DFT results

rev-vdW-DF2//r2SCAN+rVV10 gives initially bare monoclinic ZrO2(-111), after replacing 10.5 O per nm² by 2 F each (1.33 nm² cell) (remark: a rebuilt layer, which a real surface needn't reach) a change in vacuum level on surface modification, aligned to the potential in the slab interior of 1.87 eV.

r2SCAN+rVV10 predicts that a shorted capacitor of tetragonal (P4mm) KNbO3 (001) between VN(001) electrodes (17 cation planes thick, ending in NbO2, rock-salt VN strained to fit the film, abrupt single-domain model) (remark: not checked against measurements; carriers spilled into the film in r2SCAN+rVV10, so barriers and fields reflect a pinned band edge, not the interface) has an OOP polarization at E = 0 for the atomic configuration at the center of the film of 35.3 μC cm⁻².

optB88-vdW//r2SCAN+rVV10 gives the reaction Si(nBu)(OH)3 → C4H11O3Si* + H* (by O-H scission; Si(nBu)(OH)3 = butyltrihydroxysilane) on amorphous Al2O3 with 7.2 OH per nm² (1.11 nm² cell) (remark: r2SCAN+rVV10 missed its lab check on barriers; crowded by its periodic images; one patch of a glass that a learned potential made; the slab has a lower form) an activation barrier from the adsorbed state of 0.62 eV and an ETS relative to the separated reactants of -1.49 eV.

r2SCAN+rVV10 predicts that the reaction Si-O + HF → Si-F + H-O of one molecule with one Si-O bond in OSG (SiCOH) with two methyl groups per three Si atoms (modeled as Si₂₇C₁₈O₄₅H₅₄) (for one representative 1.61 Å Si–O bond, attacked Si coordinated by 4 O, leaving O by 2 Si, Si–O–Si angle 145°) (remark: barely checked against measurements; the glass is a bond-switching model; probably about 0.2 eV too low, to judge by coupled cluster on molecules; the highest of 2 saddles) has an ETS (vs. free gas + empty glass) of 0.88 eV and an activation energy relative to the molecule's lowest-energy state next to the bond of 1.36 eV.

PBEsol on r2SCAN+rVV10 geometries gives Ruddlesden-Popper Sr₂TiO₄ with Sr-site Ca substitution (x = 1/4 per formula unit) (stress-free, space group Cm, the ideal Ruddlesden-Popper cell's axes a ≤ b) (remark: this method missed its lab check) an optical dielectric constant ε_opt (E ∥ a) of 5.14, an ε∞ along b of 5.13 and an optical permittivity ε∞ along c of 4.83.

ωB97X-D3(BJ) predicts that gaseous InMe2(GeH3) (name: (germyl)dimethylindium) has a charge on the In atom from Hirshfeld population analysis (HPA) of 0.52 e, a Hirshfeld partial charge on each Me ligand of -0.19 e and a Hirshfeld charge on the germyl ligand of -0.14 e.

r2SCAN+rVV10//rev-vdW-DF2 predicts that the reaction H2* → 2 H* on Si-terminated tetragonal MoSi2(112) precovered with 14.5 O per nm² (1.24 nm² cell) (remark: the same calculation in rev-vdW-DF2 missed its lab check on clean surfaces' barriers; the layer has a lower arrangement that the search missed; the surface itself rearranges; may include a further rebuilding of the surface; it binds differently on the clean surface) has a transition-state energy relative to that on the clean surface, both referenced to the gas phase of 0.48 eV.

scalar-relativistic MP2 predicts that an isolated neutral K–Sc atom pair (lowest state identified, atoms colliding head-on, vs. initial relative kinetic energy) (remark: not checked against measurements) has a turning-point distance for a collision energy of 1 eV of 2.670 Å, a turning-point distance for a collision energy of 3 eV of 2.051 Å, a turning-point distance for a collision energy of 10 eV of 1.641 Å, a turning-point distance for a collision energy of 30 eV of 1.311 Å, a turning-point distance for a collision energy of 100 eV of 0.966 Å and a turning-point distance for a collision energy of 300 eV of 0.721 Å.

CCSD(T)//ωB97X-D3(BJ) gives the gas-phase dissociation CH2Ph → C7H6 (SMILES [CH]c1ccccc1) + H (parent molecule: benzyl radical) (remark: not checked against measurements; a ground state's spin is unsure) a bond dissociation energy (BDE) at 0 K of 4.71 eV.

r²SCAN gives Al replacing N in the TiN(111)/m-HfO₂(001)/TiN(111) MIM stack (outermost electrode layer at interface 1, site coordinated by 6 Ti, 6.3×10¹³ cm⁻²) (remark: one site in one model; the defect moves or rebonds away from this site; not checked against measurements) a formation energy at the electrode's Fermi level (against fcc Al and N2 molecules) of 6.02 eV.

r²SCAN predicts that B(Si)-Naᵢ in diamond cubic Si (charge 0, C3v symmetry, local vibrational mode: the 2nd highest of 2, 2-fold degenerate) (remark: less sure, as it changed much in a smaller cell) has a fraction of the mode's kinetic energy localized on the defect's Na atom of 0.05, a fraction of the mode's kinetic energy on a Si atom 2.18 Å from the defect's B atom (larger fraction of 2 such atoms) of 0.03 and a squared amplitude of the normalised mass-weighted eigenvector on a Si atom 2.18 Å from the defect B, smaller of 2 such values of 0.03.

HSE06-D3(BJ)//r2SCAN+rVV10 predicts that the reaction C5H7O2* + H2O → Hacac + OH* at a full inhibitor layer of acetylacetone (enol) (bound by Hacac + OH* → C5H7O2* + H2O; 3.1 per nm²) on amorphous Ta₂O₅ with 4.7 OH/nm² (1.27 nm² of surface per supercell) (remark: r2SCAN+rVV10 missed its lab check on layers' densities and losses; one patch of a glass that a learned potential made; the slab has a lower form; the top comes before the co-reactant splits) has an activation barrier from the adsorbed state of 0.50 eV and an ETS relative to the separated reactants of -0.02 eV.

RPBE ΔSCF on r2SCAN+rVV10 geometries predicts that an F atom (bonded to Al, and to Cu of the surface) of intact adsorbed AlMe2F on clean Cu(111) (adsorption density 1.14 nm⁻²) (remark: its lab check passed, but had no case like this) has a F 1s BE (vs. EF, one-point calibration to experiment) of 684.15 eV.

r2SCAN with HSE06 band edges + a polaron self-interaction correction gives Zn(Zr) in O₄SiZr (I4₁/amd, no. 141) (remark: a charge may not be stable; such peaks were too low in GaN) a luminescence band maximum for radiative capture of an electron by the defect with charge -1 of 3.83 eV.

LC-ωPBE-D3(BJ)/SMD//B3LYP-D4 gives Si-O bond breaking by HF(aq) in a cluster model of HSQ (SiH₂(OH)-OSiH₃) (extra explicit waters: 3, etchant: 1 M, mechanism: associative) (remark: this method missed its lab check) a Gibbs free energy of the reactant complex relative to the separated reactants at 25 °C of 20.3 kJ mol⁻¹, a G(TS1) − ΣG(isolated reactants) at 25 °C (Si–F bond formation and 2 H transfers) of 46.2 kJ mol⁻¹, a G(first intermediate, adduct) − G(separated reactants) at 25 °C of 42.0 kJ mol⁻¹, a ΔG(separated reactants → adduct Int2) at 25 °C of 32.0 kJ mol⁻¹ and a free energy of the product complex with respect to the isolated reactants at 25 °C of 20.7 kJ mol⁻¹.

RPBE predicts that a 5-atom Pt cluster on Pt(111) (lowest form found, unreacted with the surface) (remark: the same calculation in r2SCAN+rVV10 missed its lab check) has an energy gain per atom on clustering of isolated adatoms (positive if clustering is favourable) of 0.34 eV, an adatom detachment energy (one atom, final state an isolated adatom) of 0.61 eV, an energy per atom relative to the bulk metal of 0.61 eV, a per-atom atomisation energy of the adsorbed cluster into gas-phase atoms, leaving the clean slab of 4.22 eV and a reaction energy for dissociation into adsorbed fragments of 3 and 2 atoms of 0.63 eV.

r2SCAN-D4//ωB97X-D3(BJ) gives the gas-phase dissociative electron attachment e⁻ + Mo(CO)(CNMe) → Mo(CO)⁻ + CNMe (CNMe: methyl isocyanide) (remark: not checked against measurements; a ground state's spin is unsure) a 0 K thermochemical limit for the reaction of 1.22 eV.

a mean-field microkinetic model on optB88-vdW//rev-vdW-DF2 (worse than guessing on published processes) predicts that thermal ALD of ruthenium films on Ru(0001) from RuCl₄, with CH₃OH as the second reactant (doses: 10 Pa for 2 s then 100 Pa for 10 s, with 5 s purges) (remark: this model missed its lab check; unlimited, CVD-like growth from an endless supply of gas) has a net growth per cycle of ruthenium at a deposition temperature of 300 °C of 1.9 atoms/nm² and a net growth per cycle of ruthenium at a deposition temperature of 400 °C of 22 atoms/nm².

transition-state theory with Eckart tunneling on PBE0-D3(BJ)//ωB97X-D3(BJ) gives the gas-phase insertion SiH2Cl2 + SiF2 → SiH2ClSiClF2 (remark: the same calculation in ωB97M-V missed its lab check on rates; may be far slower at low pressure) a log10 k at 100 °C (high-pressure limit, k in cm³ molecule⁻¹ s⁻¹) of -19.9, a log10 k at 200 °C (high-pressure limit, k in cm³ molecule⁻¹ s⁻¹) of -18.8, a log10 k at 300 °C (high-pressure limit, k in cm³ molecule⁻¹ s⁻¹) of -18.0 and a log10 k at 400 °C (high-pressure limit, k in cm³ molecule⁻¹ s⁻¹) of -17.4.

ωB97X-D3(BJ) predicts that the gas-phase abstraction Ru(C2H5)Cp(CO)2 + OH → Ru(CH3CH)Cp(CO)2 + H2O has a q_Hirshfeld(Ru) in product 1 of 0.33 e, a length of the newly formed O–H bond in the second product of 0.96 Å, a BO_Mayer(O–H) of the new bond in product 2 of 1.00 and a Hirshfeld charge of the oxygen atom in the second product of -0.33 e.

r2SCAN+rVV10 predicts that the MoO₂Cl₂ adsorption complex on clean Rh(111) (molecular adsorption, coverage 1.01 nm⁻²) (remark: at best metastable, as a reacted form is lower in r2SCAN+rVV10) has an E_def(surface) of 0.21 eV, a ΔE_def of the adsorbate of 1.74 eV, an interaction energy of adsorbate and substrate frozen in their adsorbed geometries of -4.28 eV, an adsorption energy contribution from nonlocal vdW correlation of -0.62 eV, a ΔE_ZPE on adsorption of 0.00 eV and a highest-frequency harmonic mode of the adsorbate of 809 cm-1.

rev-vdW-DF2//r2SCAN+rVV10 predicts that the reaction [C4H10O3P]H* + Hf(OtBu)4 → [C4H10O3P]Hf(OtBu)3* + tBuOH (Hf(OtBu)4 = tetrakis(tert-butoxo)hafnium) at a full inhibitor layer of butylphosphonic acid (bound by BuPO3H2 → PC4H10O3* + ½ H2; 5.4 per nm²), less one molecule per cell, on bare W(110) (1.48 nm² cell) (remark: not checked against measurements; a product has no bond to the surface, and might desorb; the reference layer relaxed to a lower form) has an E(adsorbed products) − E(separated reactants) of -0.41 eV and a ΔE_rxn (separated reactants → separated products) of 0.22 eV.

optB88-vdW//r2SCAN+rVV10 predicts that the reaction N-H* + RuO4 → N-RuO3(OH)* on TiN(111) with NH adsorbed at full coverage in the would-be N positions of the next layer (0.93 nm² of surface per supercell) (remark: r2SCAN+rVV10 missed its lab check on barriers; a structure isn't fully relaxed) has an ETS relative to the separated reactants of -1.69 eV.

r2SCAN+rVV10//rev-vdW-DF2 gives MoO₂Cl* on the Mo/N-terminated β-Mo₂N(001) surface (remark: the same calculation in rev-vdW-DF2 missed its lab check) an E_ads (negative if bound) of -5.79 eV and a ΔE_form (ref. Mo(s), HCl(g), H₂O(g), H₂(g)) of -3.84 eV.

PBEsol + Boltzmann transport with a constant relaxation time predicts that HgS₂Ta (R3̄m, no. 166) (at the r2SCAN equilibrium geometry) (remark: the same calculation in r2SCAN missed its lab check on Hall coefficients for a constant mean free path; without dispersion, so weakly bound layers or chains may lie too far apart; the lattice has imaginary phonons at 295 K in one or more functionals; so anisotropic that a polycrystal's value can lie far from the mean) has a weak-field ordinary Hall coefficient at 295 K with the magnetic field along the a axis of -0.259 ×10⁻¹⁰ m³/C, a low-field ordinary RH (295 K, H ∥ c) of -2.83 ×10⁻¹⁰ m³/C and an ordinary Hall effect (OHE) coefficient averaged over orientations at 295 K (weak field, negative for electrons) of -1.11 ×10⁻¹⁰ m³/C.

CCSD(T)//ωB97X-D3(BJ) predicts that the gas-phase ligand exchange GaF3 + AlI3 → GaF2I + AlFI2 (remark: not checked against measurements) has a reaction enthalpy ΔHr (298 K) of -83.5 kJ mol⁻¹.

r2SCAN+rVV10//PBE0-D3(BJ) predicts that the gas-phase reaction MoO2(acac)2 → MoO(acac)2 + O (acac: acetylacetonate) (remark: not checked against measurements; a ground state's spin is unsure) has a heat of reaction, ΔH, at 298 K of 587.6 kJ mol⁻¹.

HSE06 on r2SCAN+rVV10 geometries gives La:ZrO₂ (polar Pca2_1, 12.5% cation substitution, dopants clustered on adjacent sites, compensating vacancies on 3.12% of O sites) (stress-free conditions, Zr₂₈La₄O₆₂ computational cell, concerted polarization reversal of the whole cell via the tetragonal state) (remark: not checked against measurements; the polar phase is strongly distorted; the tetragonal structure is distorted; the reversed state isn't stable) a barrier height to the tetragonal (t) phase of 9.2 meV per formula unit.

ωB97M-V//ωB97X-D3(BJ) predicts that the gas-phase electron-impact dissociative ionization e + TiF₃Cl → TiF₃⁺ + Cl + 2e (remark: not checked against measurements) has a 0 K thermochemical limit for the reaction of 13.37 eV.

PW6B95-D3(BJ)//ωB97X-D3(BJ) predicts that the product complex for the gas-phase ligand-exchange reaction InF₃ + BH₃ → InHF₂ + BH₂F (spin-zero state) (remark: not checked against measurements) has a H − H(separated reactants) at 298 K of -240.9 kJ mol⁻¹.

PBE0-D3(BJ)//ωB97X-D3(BJ) predicts that the gas-phase electron-impact dissociative ionization Ru(CO)(PF₃) + e⁻ → CO⁺ + Ru(PF₃) + 2e⁻ (remark: not checked against measurements; a ground state's spin is unsure) has a 0 K thermochemical limit for the reaction of 15.90 eV.

RPBE//rev-vdW-DF2 gives the Langmuir–Hinshelwood step NH* + O* → OH* + N* on Si-terminated tetragonal WSi₂(112) (remark: not checked against measurements; the surface itself rearranges) a surface reaction energy ΔE, each adsorbate in its own cell of -0.24 eV.